1. (2×2)-O/Ru(0001) (0.25 ML, hcp hollow), surface Ru atom (bonded to O and 9 Ru, and to Ga of the adsorbate; 1.1 Å below the adsorbate-free surface's top heavy atom; one of 3 alike) beside reacted GaEt3 (split into C4H10Ga (on Ru) and C2H5 (on Ru)), adsorbed at an areal density of 0.99/nm²: RPBE ΔSCF on r2SCAN+rVV10 geometries (remark: its lab check passed, but had no case like this; other products may be lower) core-level Ru 3d5/2 binding energy (from the Fermi level, calibrated to one measured line) 280.04 eV, core-level Ru 3d5/2 binding-energy shift (relative to the substrate's own line) 0.04 eV